Within r²SCAN+SOC, Sc5RuAu4 (space group P4/mmm) (remark: doubtful: it includes the strain energy of another functional's geometry) is found to have an enthalpy of formation of -0.87 eV per atom.